crystal & symmetry & system & functional & remark & result & experimental value \\
\hline
Fe2ZnGe & P4/mmm & - & DFT-LDA & - & DOS within ~0.4 eV of E$_F$ 1.125 states/eV per atom; spin polarisation in the vicinity of the Fermi level -52.25 %; max. atomic spin moment m$_s$ 0.808 Bohr magnetons & - \\
alpha-Co & P6$_3$/mmc & (10-10) slab, 10.6 Å thick film & SevenNet-0 (machine-learned potential) & - & γ$_{surf}$ 1.98 J/m^2 & Co (β (HCP), P63/mmc): mean surface energy 2.1 J/m² \\
tetragonal AgGaS$_2$ & - & (110) slab, 6.1 Å thick film & DFT (PBE) & - & calculated energy band gap 1.93 eV & bulk AgGaS2 (I-42d): band gap 2.62 eV (298 K) \\
MoWTe$_4$ & - & two-dimensional crystal & revPBE & doubtful: it includes the strain energy of another functional's geometry & ΔE$_{mix}$ vs. isostructural 2D MoTe$_2$ and 2D WTe$_2$ -0.489 meV per atom & - \\
rutile TiO$_2$ & - & - & RPBE & doubtful: it includes the strain energy of another functional's geometry & formation energy -2.77 eV/atom & formation enthalpy -944.6 kJ/mol, or -3.2633 eV/atom (rutile, 298 K) \\
HfSeTe & P3m1 & two-dimensional crystal, 1L & rev-vdW-DF2 & - & DOS within ~0.2 eV of E$_F$ 0.255 states/eV per atom & - \\
NiAl$_6$ & R-3m & (11-20) slab, 4.2 Å thick film & DFT-LDA & - & work function Φ 4.36 eV & - \\
Hf$_2$ZrC$_3$ & P-3m1 & - & r²SCAN+SOC & - & calculated energy band gap 0.00 eV & - \\
Cs4SnTe4 & P-43m & - & PET-OMAD-S (machine-learned potential) & - & Voigt-Reuss-Hill Poisson ratio ν$_{VRH}$ 0.285; aggregate compressional wave velocity V$_P$ 1.899 km s⁻¹; v$_t$ (polycrystal) 1.042 km s⁻¹; Debye temperature derived from elastic moduli 94.50 K & - \\
LiH & I4/mmm & Zn substituting for Li, under -1% of biaxial strain in the (001) plane, 1 in 27 & PBE+D3(BJ) & - & calculated width of the largest electronic gap close to E$_F$ 2.466 eV; calculated energy of the lowest unoccupied state relative to the highest occupied state 0.000 eV & - \\
alpha-Pt$_2$Si & - & (101) slab, 9.9 Å thick film & DFT (PBEsol) & - & calculated energy band gap 0.00 eV & - \\
wurtzite InN & P63mc & (11-20) surface, 3.6 Å film & SevenNet-l3i5 (machine-learned potential) & - & γ$_{surf}$ 1.00 J/m^2 & - \\
SnSiGeO6 & P1 & - & SevenNet-l3i5 (machine-learned potential) & - & arithmetic mean of the Voigt and Reuss shear moduli 19.87 GPa; Young's modulus (Voigt–Reuss–Hill average) 48.83 GPa; maximum phonon frequency at Γ (simulation cell) 959.0 cm^-1; mixing energy relative to SnGe$_2$O$_6$ and SnSi$_2$O$_6$ in the C2 structure 4.929 meV per atom; Voigt-Reuss-Hill Poisson ratio ν$_{VRH}$ 0.229; aggregate compressional wave velocity V$_P$ 3.835 km s⁻¹ & - \\
Al & Fm-3m & (110) slab, 5.6 Å thick film & DFT (PBEsol) & - & work function Φ 4.15 eV & work function 4.06 eV (fcc, (110) face) \\
t-HfO$_2$ & - & (101) slab, 11.9 Å thick film & DFT-LDA & - & γ$_{surf}$ 1.41 J/m^2 & - \\
zinc-blende GaAs & F-43m & - & DFT (PBEsol) & - & bulk modulus B 69 GPa & bulk modulus 74.8 GPa (zincblende) \\
hexagonal Ag2O & P-3m1 & - & DFT (PBE) & - & unit-cell parameter a 3.197 Å; cell parameter along the c axis 4.976 Å & a = 3.072, c = 4.941 Å (CdI2 type, phase obtained at high temperature and pressure) \\
TaMoAs$_2$I$_2$ & Cm & - & rev-vdW-DF2 & doubtful: it includes the strain energy of another functional's geometry & formation energy -0.19 eV/atom & - \\
LuScGe$_2$O$_7$ & C2 & - & DFT (PBEsol) & - & calculated density 5.596 g/cm^3; mean nearest-neighbor separation 1.825 Å; unit-cell parameter a 6.700 Å; length of lattice vector b 8.804 Å; cell parameter along the c axis 4.907 Å; conventional-cell β 101.9 ° & - \\
Mg3SSeTe & P3m1 & Sb substituting for Mg (next to 1 S and 3 Se), 1 in 12 & SCAN & doubtful & net spin magnetisation per cell 1 Bohr magnetons & - \\
TaNbAl$_6$ & C2/m & neutral Ta$_{Al}$ center (next to 8 Al, 2 Nb and 2 Ta), supercell size: 24 atoms, reference: pure elements & DFT (PBEsol) & - & formation energy E$_f$ 1.26 eV & - \\
Li$_2$PdO$_2$ & Immm & (010) slab, 7.6 Å thick film & DFT (PBEsol) & - & electron affinity χ 3.10 eV & - \\
ScAlN$_2$ & P4/mmm & neutral Va$_{Al}$ center, 32-atom supercell & DFT-LDA & doubtful & net spin magnetisation per cell 0.947 Bohr magnetons & - \\
Au & Fm-3m & neutral Au vacancy, 27-atom cell & DFT (PBE) & - & mean outward displacement of first-shell atoms from the defect site -0.054 Å; maximum host-atom displacement 0.054 Å & - \\